Simulation summary

bare MgO(100), ligand transfer O* + Htfac → O-H* + tfac* (tfac = trifluoroacetylacetonate), which hands tfac to a top Mg atom (originally bonded to 5 O), 1.41 nm² cell by r²SCAN+rVV10 => ΔZPE_ads (before reaction) 0 eV, ZPE correction to the reaction energy (separated reactants → product) -0.01 eV
orthorhombic (Pca2_1) Hf0.5Zr0.5O2(001) ferroelectric capacitor with W(110) electrodes at zero bias, 8 cation planes thick, ordered alloy, bcc W strained to fit the film, abrupt single-domain model, polarization counted from cubic fluorite, with 1 O removed for each outermost cation at its top interface by LDA on r²SCAN+rVV10 geometries (remark: not checked against measurements; such voltages were far off in lab checks, mostly with the wrong sign) => built-in bias V_bi (TE minus BE electron barrier, D = 0) -0.66 V
reaction Mo(N(CH3)2)4* → Mo(N(CH3)2)3* + N(CH3)2* on Si-terminated tetragonal MoSi2(112) precovered with 4.8 H per nm², 1.65 nm² cell by harmonic transition-state theory on r²SCAN+rVV10//rev-vdW-DF2 (remark: the same calculation in rev-vdW-DF2 missed its lab check on clean surfaces' barriers; the saddle has no imaginary mode on a rigid slab; the surface itself rearranges; any barrier to entering the layer is left out; may be too fast, as any rise to the separated fragments isn't counted) => log10 of the reactive uptake coefficient at 300 °C, excluding site blocking by the layer 0.0
Ni [#225], (775) slab, unreconstructed, vicinal to (111) by r²SCAN+rVV10 on rescaled PBEsol geometries (remark: not checked against measurements) => surface energy γ 2.60 J/m^2; vs observed: Ni (Fm-3m): mean surface energy 2.28 J/m² (solid-vapor surface)
amorphous In-Zn mixed oxide with a molar In-to-Zn ratio of 1:5, O atom (neighbours Zn at 1.96 Å (which has 4 O), In at 2.09 Å (5 O), Zn at 2.12 Å (5 O), In at 2.19 Å (4 O); 3.59 Å from the defect) at an O vacancy holding one H (charge 0; as H on metal; the missing O was bonded to 3 In; nearest metals In at 2.1 Å, In at 2.2 Å, In at 2.8 Å, In at 3.5 Å and Zn at 3.6 Å) by HSE06 on r²SCAN geometries (remark: not checked against measurements; a learned potential made the glass; it may ionize in a larger cell; this form is never the stable one in HSE06) => ¹⁷O isotropic hfcc -55.3 MHz, smallest-magnitude principal value of the ¹⁷O hyperfine tensor -44.8 MHz, ¹⁷O HFC tensor principal value of intermediate magnitude -45.1 MHz, principal ¹⁷O hyperfine coupling constant of largest magnitude -76.0 MHz
N vacancy with added O near the interface of Si3N4 on the polar faces of GaN, 1.5 Å into the amorphous Si3N4 from interface 1, the Ga face, (0001), of GaN against Si3N4 by HISS (remark: one site in one model; the defect moves or rebonds away from this site; not checked against measurements) => ΔE(passivation) with O2 molecules as the source or sink of atoms, for ε_F at midgap in GaN (negative values exothermic) -5.41 eV, passivation reaction energy (negative if exothermic) from H2O, releasing H2 (Fermi level at mid-gap of GaN) -2.65 eV
the reaction 2 Ni(EtCp)2(g) + 3 Al(C2H5)3(g) → Ni2Al3(s) + 4 cyclo[C(CHCH3)CHCHCHCH](g) + 9 C2H4(g) + 13/2 H2(g) by optB88-vdW//rev-vdW-DF2 (remark: this method missed its lab check, putting depositions too far uphill) => electronic reaction energy ΔE_r 7.76 eV, reaction free energy at 200 °C with each gas at 1 bar -3.17 eV, reaction free energy at 300 °C with each gas at 1 bar -5.06 eV, reaction free energy at 400 °C with each gas at 1 bar -6.95 eV
W on Hf's site near the interface of monoclinic HfO2(001) on amorphous SiO2, 1.1 Å into the monoclinic HfO2 from interface 2, at a site bonded to 7 O by r²SCAN (remark: one site in one model; includes a wider rearrangement of the stack; the same calculation in HSE06 missed its lab check) => E_t − E_V (-1/-2, m-HfO2) 4.37 eV
Sn-doped Pbcn HfO2 (6.25 cat.% Sn), clamped to the polar phase's (111) plane at +2% biaxial strain, in its own lowest orientation, one quasi-random Hf30Sn2O64 cell by r²SCAN+rVV10 => average QTAIM atomic charge of Sn 2.61 e, average QTAIM atomic charge of Hf 2.74 e, average QTAIM atomic charge of O -1.37 e
amorphous Ga-Zn mixed oxide with a molar Ga-to-Zn ratio of 2:1, O atom (neighbours Ga at 1.84 Å (which has 4 O), Ga at 1.88 Å (4 O), Ga at 1.92 Å (5 O); 1.85 Å from the defect) at an O vacancy (charge +2; the missing O was bonded to 2 Ga and 1 Zn; nearest metals Ga at 1.9 Å, Ga at 2.2 Å, Zn at 2.5 Å, Ga at 3.4 Å and Ga at 3.5 Å), 1 eV broadening, energy scale calibrated to ZnO's measured peak by LAK with a full core hole on r²SCAN geometries (remark: such values missed their lab check; a learned potential made the glass) => X-ray absorption onset E_onset at the O K edge (0.25 Mb criterion) 533.12 eV, centroid energy of the O K-edge absorption spectrum between 528 and 548 eV 538.83 eV, O K-edge NEXAFS peak position (1st of 2) 535.2 eV, energy of the 2nd of 2 peaks in the O K-edge XANES 546.0 eV
Sn at the (21-31) TB in hcp Ru, substituting on the most open Ru site, one solute atom per 0.93 nm² by r²SCAN (remark: this method missed its lab check) => dopant or impurity segregation energy, bulk Ru substitutional site as zero (negative if trapped) -1.15 eV
HfB2 [P6/mmm], neutral Hf vacancy, removed Hf referred to the pure element by r²SCAN+rVV10 on rescaled r²SCAN geometries (remark: not checked against measurements) => E_f 4.87 eV
V_N defect in the interface region of SiO2 on GaN(1-100), 3.3 Å into the GaN from interface 1, total charge +1, reaction: the N vacancy + H2 → 2 H on its cations by r²SCAN (remark: one path at one site in one model; not checked against measurements) => forward activation energy 0.13 eV, reverse activation energy 1.14 eV, E_FS − E_IS -1.00 eV
the gas-phase protolysis Ta(CH3O)2I3 + CH3OH → Ta(CH3O)3I2 + HI by ωB97M-V//ωB97X-D3(BJ) (remark: this method missed its lab check on activation energies) => enthalpy of activation at 298 K (singlet pathway, from separated reactants) -7.1 kJ/mol
Cu(hfac)(vtms) adsorbed on Al-terminated θ-CuAl2(001) precovered with 1.6 CH3CH(CH2)CH3 per nm², 1.83 nm² cell, hfac: hexafluoroacetylacetonate, vtms: vinyltrimethylsilane, SiC5H12 by rev-vdW-DF2 (remark: the layer has a lower arrangement that the search missed) => sum of net atomic Bader charges over the adsorbate -2.51 e, Δφ on adsorption 0.19 eV, highest adsorbate normal-mode frequency (harmonic approximation) 3090 cm⁻¹
monoclinic HfO2, As replacing O, on the 4e site with 3 Hf + 1 O neighbours at a mean 2.19 Å by HSE => d_NN(As–O) at q = +7 1.74 Å, As dopant offset from the lattice site at q = +7 2.57 Å
the aqueous oxidation of the Si-Ge bond of Si(GeH3)(OH)F-GeH3 (a cluster model of SiGe) by HO2⁻, 3 further explicit waters, etchant at 1 mol/L, multistep oxidation by B3LYP-D4/C-PCM (remark: this method missed its lab check; ωB97M-V's barriers for Ge and SiGe are far above those from measured etch rates) => Gibbs energy change at 25 °C on going from the structure at the foot of the ωB97M-V barrier to the one at its top 30.5 kJ/mol
one Ar atom on free-standing graphene with a four-atom hole (one C and its three neighbours), in its physisorption well by HSE06-D3(BJ) on r²SCAN+rVV10 geometries => total spin magnetic moment 1 Bohr magnetons
AuAl2 [#225], fluorite-type structure, in shear on (001) along [110], other stresses relaxed by r²SCAN (remark: past the first instability in r2SCAN) => shortest interatomic distance d(Al–Al) at the highest stress for pairs that were neighbours before straining 2.78 Å, largest separation of initially neighboring aluminum atoms at the highest stress reached 3.36 Å, minimum Au–Al distance at maximum stress among atoms that are neighbors in the unstrained crystal 2.52 Å, maximum Au–Al bond length at peak stress (bonds as defined in the unstrained crystal) 2.78 Å
ScAl7N8 [#8], Pt replacing Al, an ordered alloy, on the 2a site with 4 N neighbours at a mean 1.91 Å by r²SCAN with HSE06 band edges (remark: spin-orbit coupling matters here, and is left out; less sure for a partly filled d or f shell; a charge may not be stable; an unsure finite-size correction; the carriers may be the host's own; the host's gap may be too narrow) => charge-state transition level (3+/2+) referenced to the VBM 0.21 eV, charge-state transition level (3+/2+) under the CBM 5.14 eV
aqueous-phase oxidation of the silicon–germanium bond in SiH(OH)2-GeH3 (a model cluster for SiGe) using H2O2 as the oxidant along with HF, 3 further explicit waters, etchant at 1 mol/L, its parts already together, multistep oxidation by ωB97M-V/C-PCM//B3LYP-D4 (remark: this method missed its lab check; ωB97M-V's barriers for Ge and SiGe are far above those from measured etch rates) => Gibbs free energy of activation ΔG‡ at 25 °C for the greatest climb from the reactants or any previously reached minimum 80.3 kJ/mol, base-10 logarithm of the per-bond Eyring rate in s⁻¹ at 25 °C and a pre-associated etchant concentration of 1 mol L⁻¹ -1.3
antipolar Pbca phase of Hf0.5Zr0.5O2, clamped to the polar phase's (011) plane at +3% biaxial strain, in its own lowest orientation, one quasi-random Hf16Zr16O64 cell by GGA-PBEsol (remark: not checked against measurements) => shortest cell edge in the pseudocubic setting 5.013 Å, intermediate pseudo-cubic cell parameter 5.087 Å, longest edge of the pseudocubic cell 5.400 Å
hydroxylated (001) surface of monoclinic ZrO2 with 7.5 bridging OH groups per nm², band of the bend of OH bonded to Mo and two Zr (mixed with the bend of OH bonded to two Zr; the higher in wavenumber of 2 such; one mode per cell) at the reacting site after the step O-H* + MoO2Cl2 → O-MoO2Cl* + HCl, 1.1 nm² cell by rev-vdW-DF2 (remark: not checked against measurements; the product may have lower forms) => infrared intensity per cell for polarization perpendicular to the surface 36 km/mol
cristobalite-like GeSe2 [#122], Ti at an interstitial site, in the growth that favours it most, with chemical potentials relative to the elements of -3.09 eV for Ti by r²SCAN+rVV10 with HSE06 band edges (remark: a lower state may be missing; the defect may not keep this charge in a larger cell; an unsure finite-size correction; not checked against measurements) => defect formation energy of the +4 charge state for E_F at the valence band edge 0.77 eV